1. the (001) surface of antipolar orthorhombic (Pbca) HfO2, long axis a, with water at a chemical potential of -1.0 eV from a free molecule's energy at 0 K, lowest termination found: r²SCAN+rVV10 (remark: not checked against measurements) water coverage 9.6 H2O per nm²